Calculations on SiH<sub>2</sub>Cl on Si-terminated C54 TiSi<sub>2</sub>(111) with preadsorbed C<sub>6</sub>H<sub>6</sub> (1.7 nm⁻²) (surface cell area 1.82 nm²) with rev-vdW-DF2 (remark: this method missed its lab check on clean surfaces) yield an energy of formation from SiH<sub>4</sub>(g), HCl(g) and H<sub>2</sub>(g) of -1.54 eV.
Calculations on NH<sub>2</sub>* on CsCl-structured RuSi(110), Ru/Si-terminated, precovered with 14.4 Si nm⁻² (surface cell area 0.97 nm²) with r²SCAN+rVV10//rev-vdW-DF2 (remark: the same calculation in rev-vdW-DF2 missed its lab check on clean surfaces; the surface itself rearranges) yield a formation energy referenced to gas-phase NH<sub>3</sub> and H<sub>2</sub> of -0.60 eV and a change in adsorption energy relative to the clean surface (positive = weaker binding) of -0.28 eV.
With rev-vdW-DF2, we obtain for CH2CH2OH adsorbed on Mo(110) precovered with 4.5 N(CH3)2 per nm² (1.12 nm² cell) (remark: this method missed its lab check on clean surfaces; the layer rearranges into a higher form than its reference, and a lower one may exist) an energy of formation from CH<sub>4</sub>(g), H<sub>2</sub>O(g) and H<sub>2</sub>(g) of 1.91 eV and a change in adsorption energy relative to the clean surface (positive = weaker binding) of 1.01 eV.
Calculations on Au on Si's site near the interface of pseudomorphic Si0.75Ge0.25 on Si(001) (2.0 Å into the Si from interface 1, at a site bonded to 4 Si, Fermi level at the VBM of Si0.75Ge0.25, against fcc Au and Si) with HISS (remark: one site in one model; a hybrid's energy for a metal is a doubtful reference; not checked against measurements) yield a defect formation energy in charge state +2 of 2.51 eV, a defect formation energy in charge state +1 of 2.18 eV, a defect formation energy in charge state 0 of 2.27 eV, a defect formation energy in charge state -1 of 2.77 eV and a defect formation energy in charge state -2 of 3.85 eV.
With RPBE//rev-vdW-DF2, we obtain for Co(CH<sub>2</sub>CHCH)(CO)<sub>3</sub> adsorbed on the Co/Si-terminated CoSi<sub>2</sub>(110) surface (remark: the same calculation in rev-vdW-DF2 missed its lab check) a formation energy w.r.t. Co(s) + CH<sub>4</sub>(g) + H<sub>2</sub>O(g) + H<sub>2</sub>(g) of 9.45 eV.
With optB88-vdW//rev-vdW-DF2, we obtain for Al(hfac)Cl adsorbed on Al/Cu-terminated θ-CuAl2(101) (hfac: hexafluoroacetylacetonate) (remark: the same calculation in rev-vdW-DF2 missed its lab check) a formation energy relative to Al(s), HCl(g), H<sub>2</sub>O(g), CH<sub>4</sub>(g), HF(g) and H<sub>2</sub>(g) of 4.48 eV.
Calculations on BHOC(CF<sub>3</sub>)(CHC(CF<sub>3</sub>)(O))/Ir(100) with rev-vdW-DF2 (remark: this method missed its lab check) yield a formation energy w.r.t. BH<sub>3</sub>(g), H<sub>2</sub>O(g), CH<sub>4</sub>(g), HF(g) and H<sub>2</sub>(g) of 5.62 eV.
Calculations on atomic Si adsorbed on Si-terminated Mo3Si(110) precovered with 4.4 Cl per nm² (surface cell area 1.35 nm²) with rev-vdW-DF2 (remark: this method missed its lab check on clean surfaces) yield a formation energy referenced to gas-phase SiH<sub>4</sub> and H<sub>2</sub> of -0.43 eV and a change in adsorption energy relative to the clean surface (positive = weaker binding) of 0.14 eV.
Calculations on P vacancy near the pseudomorphic In<sub>0.5</sub>Ga<sub>0.5</sub>P/GaAs(001) interface (6.3 Å into the In0.5Ga0.5P from interface 1, at a site bonded to 2 Ga + 2 In, Fermi level at the VBM of GaAs, against black P) with HSE06 (remark: one site in one model; not checked against measurements) yield a defect formation energy in charge state +1 of 2.11 eV, a defect formation energy in charge state 0 of 2.95 eV, a defect formation energy in charge state -1 of 3.78 eV and a defect formation energy in charge state -2 of 5.12 eV.
With r²SCAN+rVV10//rev-vdW-DF2, we obtain for CHCHCHCC adsorbed on Al/Cu-terminated η2-CuAl(001) (axes b < c < a) (remark: the same calculation in rev-vdW-DF2 missed its lab check; the surface itself rearranges) a formation energy referenced to gas-phase CH<sub>4</sub> and H<sub>2</sub> of 7.87 eV.
Calculations on H interstitial near the amorphous La<sub>2</sub>O<sub>3</sub>/amorphous SiO<sub>2</sub> interface (host a-SiO<sub>2</sub>, depth from interface 1: 4.2 Å, bonded neighbors: 1 O at q = +1, 1 Si at q = -1, Fermi level: VBM of a-La<sub>2</sub>O<sub>3</sub>, reservoir: H<sub>2</sub> molecules) with HSE06 (remark: one site in one model; not converged with the cell's size; its depth differs with its charge; not checked against measurements) yield a defect formation energy in charge state +1 of -2.12 eV.
With HSE06 (relaxed in HSE06), we obtain for N on O's site in amorphous Ga-Zn oxide (Ga:Zn = 1:1) (mean over sites, Fermi level at the conduction band minimum, against ½N2 and ½O2) (remark: a learned potential made the glass; not checked against measurements, and a related check on crystals missed) a formation energy in charge state +1 of 6.21 eV, a formation energy in charge state 0 of 4.61 eV and a formation energy in charge state -1 of 3.36 eV.
With RPBE//rev-vdW-DF2, we obtain for the I-precovered (6.5 atoms/nm²) Si termination of tetragonal MoSi<sub>2</sub>(112) with one H adatom added (surface cell area 1.24 nm²) (remark: the same calculation in rev-vdW-DF2 missed its lab check on clean surfaces; the surface itself rearranges; the layer rearranges into a lower form than its reference) an E<sub>f</sub> [reference species: H<sub>2</sub>(g)] of 0.13 eV and a change in adsorption energy relative to the clean surface (positive = weaker binding) of 0.60 eV.
Calculations on Hf(CH3)(NH3)Cp2 adsorbed on Hf/N-terminated HfN(100) with r²SCAN+rVV10//rev-vdW-DF2 (remark: the same calculation in rev-vdW-DF2 missed its lab check) yield a formation energy w.r.t. Hf(s) + CH<sub>4</sub>(g) + NH<sub>3</sub>(g) + H<sub>2</sub>(g) of 10.22 eV.
Calculations on interstitial O near the Al<sub>2</sub>O<sub>3</sub>–In<sub>0.5</sub>Ga<sub>0.5</sub>As(001) interface (As-terminated In<sub>0.5</sub>Ga<sub>0.5</sub>As) (0.4 Å into the In0.5Ga0.5As from interface 1, the upper As-terminated (001) face of In0.5Ga0.5As against Al2O3, bonded to 3 Al at charge 0, bonded to 3 Al at charge -2, Fermi level at the VBM of In0.5Ga0.5As, against O2 molecules) with HISS (remark: one site in one model; the defect moves or rebonds away from this site; not checked against measurements) yield a defect formation energy in charge state 0 of -3.02 eV.
Calculations on Zn_Hf near the a-HfO<sub>2</sub>/a-In<sub>3</sub>GaZn<sub>2</sub>O<sub>8</sub> interface (2.5 Å inside a-HfO<sub>2</sub> from interface #2, 7 oxygen neighbours, Fermi level at the amorphous In<sub>3</sub>GaZn<sub>2</sub>O<sub>8</sub> VBM, relative to bulk hcp Zn and hcp Hf) with HSE06 (remark: one site in one model; a hybrid's energy for a metal is a doubtful reference; not checked against measurements) yield a defect formation energy in charge state -1 of 11.47 eV and a defect formation energy in charge state -2 of 12.50 eV.